DFT results

r2SCAN predicts that Mn2CoGe (space group #216) (-2% biaxial strain in the (001) plane) has a shortest bond length from Mn to its first coordination sphere of 2.577 Å and a longest Mn–neighbour distance in the first coordination sphere of 2.577 Å.